The (100) facet of CdSb$_{2}$ [Pna2$_{1}$, orthorhombic] (22.7 Å thick film) was studied in DFT-r2SCAN, where its E$_{surf}$ equals 0.3 J m⁻². The (101) facet of L10 PdPt [P4/mmm, tetragonal] (11.4 Å thick film) was studied in WC (remark: doubtful: it includes the strain energy of another functional's geometry), where its E$_{surf}$ equals 1.8 J m⁻². The (001) facet of ThPd [Pnma, orthorhombic] (11.6 Å thick film) was studied in DFT-PBEsol, where its E$_{surf}$ equals 1.6 J m⁻². The (010) facet of AgCuS [Cmcm, orthorhombic] (6.7 Å thick film) was studied in DFT (LDA), where its E$_{surf}$ equals 0.6 J m⁻². The (110) facet of zincblende TlBi (12.4 Å thick film) was studied in DFT (LDA) (remark: doubtful: it includes the strain energy of another functional's geometry), where its E$_{surf}$ equals 0.4 J m⁻². Within PBE+D4, the (10-10) surface of InGaS3 [R32] (7.4 Å film) (remark: doubtful: it includes the strain energy of another functional's geometry) is found to have an E$_{surf}$ of 0.3 J m⁻². The (110) facet of LiMg$_{2}$Pt [Fm$\bar{3}$m, cubic] (9.0 Å thick film) was studied in DFT-PBE (remark: doubtful: it includes the strain energy of another functional's geometry), where its E$_{surf}$ equals 1.1 J m⁻². Within MACE-MPA-0 (machine-learned potential), the (110) facet of fergusonite YNbO$_{4}$ (14.4 Å thick film) is found to have an E$_{surf}$ of 1.1 J m⁻². Within PET-OMAD-S (machine-learned potential), the (010) facet of KCdCl$_{3}$ [Pnma, orthorhombic] (8.1 Å thick film) is found to have an E$_{surf}$ of 0.2 J m⁻². The (110) facet of thortveitite-type In$_{2}$Si$_{2}$O$_{7}$ (15.4 Å thick film) was studied in DFT (LDA), where its E$_{surf}$ equals 1.1 J m⁻². Within MEAM (force field), the (11-20) surface of CoCu [P-6m2] (8.6 Å film) is found to have an E$_{surf}$ of 1.7 J m⁻². The (11$\bar{2}$0) facet of MnBi [P6$_{3}$/mmc, hexagonal] (4.2 Å thick film) was studied in DFT-PBEsol, where its E$_{surf}$ equals 0.8 J m⁻². Within DFT-PBEsol, the (10$\bar{1}$0) facet of Sc$_{2}$InN$_{3}$ [P$\bar{3}$m1, trigonal] (11.2 Å thick film) is found to have an E$_{surf}$ of 2.9 J m⁻². The (10$\bar{1}$0) facet of TiS [P6$_{3}$/mmc, hexagonal] (11.3 Å thick film) was studied in DFT-PBE, where its E$_{surf}$ equals 1.0 J m⁻². Within DFT-r2SCAN, the (001) surface of CaC2 [I4/mmm] (12.7 Å film) is found to have an E$_{surf}$ of 0.7 J m⁻². Within optB86b-vdW, the (100) facet of alpha-cristobalite SiO$_{2}$ [P4$_{1}$2$_{1}$2, tetragonal] (10.2 Å thick film) (remark: doubtful: it includes the strain energy of another functional's geometry) is found to have an E$_{surf}$ of 2.1 J m⁻². Experiment gives SiO2 (phase not stated) a mean surface energy of 0.2577 J/m² (powder, filler surface in air, sum of dispersion and polar components, gravimetric wetting measurement). The (111) facet of fcc Ru (8.7 Å thick film) was studied in DFT-PBEsol, where its E$_{surf}$ equals 2.8 J m⁻². The (100) facet of VWN$_{2}$ [Imm2, orthorhombic] (9.8 Å thick film) was studied in vdW-DF-C09 (remark: doubtful: it includes the strain energy of another functional's geometry), where its E$_{surf}$ equals 3.3 J m⁻². Within PBEsol+D3(BJ), the (11-20) surface of ZnS [R3m] (7.7 Å film) (remark: doubtful: it includes the strain energy of another functional's geometry) is found to have an E$_{surf}$ of 0.8 J m⁻². Within PET-OMAD-S (machine-learned potential), the (100) facet of Cd$_{5}$S$_{2}$Se$_{2}$Te [Imm2, orthorhombic] (6.4 Å thick film) is found to have an E$_{surf}$ of 0.4 J m⁻². Within DFT-PBE, the (10$\bar{1}$0) facet of Sc$_{2}$GaN$_{3}$ [P$\bar{3}$m1, trigonal] (5.4 Å thick film) (remark: doubtful: it includes the strain energy of another functional's geometry) is found to have an E$_{surf}$ of 2.0 J m⁻². The (10-10) surface of Li6SbAs [R-3m] (6.5 Å film) was studied in SevenNet-0 (machine-learned potential), where its E$_{surf}$ equals 0.5 J m⁻². Within PET-OMAD-S (machine-learned potential), the (10$\bar{1}$0) facet of AuCuSb$_{2}$ [P$\bar{3}$m1, trigonal] (3.7 Å thick film) is found to have an E$_{surf}$ of 0.4 J m⁻². The (010) facet of Si$_{2}$C [C222$_{1}$, orthorhombic] (11.0 Å thick film) was studied in DFT-PBE (remark: doubtful: the cells may differ in a second way, such as a distortion that only some of them made, so their differences needn't come from the stated change), where its E$_{surf}$ equals 1.3 J m⁻².